interstitial hydrogen in amorphous indium aluminum zinc oxide (In:Al:Zn = 3:1:2), charge -1, with H bonded to Zn at 1.70 Å, In at 1.96 Å, and 2.59 Å from the nearest O
functional: r2SCAN
remark: a learned potential made the glass; this method's wavenumbers just missed their lab check
ω_max of H (harmonic): 1353 1/cm
H Bader charge: -0.46 e